DFT results

Task: estimate the r²SCAN result for orthorhombic GeRuS in No. 31.
Answer: highest polar longitudinal frequency 438 cm-1

Task: estimate the r²SCAN result for pyrochlore Pt2Y2O7.
Answer: highest polar longitudinal frequency 682 cm-1

Task: estimate the r2SCAN+U and HSE06 result for monoclinic W2CaO6 in No. 12.
Answer: highest polar longitudinal frequency 774 cm-1

Task: estimate the r²SCAN result for MgZn2(AsO4)2 in P21/c.
Answer: highest polar longitudinal frequency 932 cm-1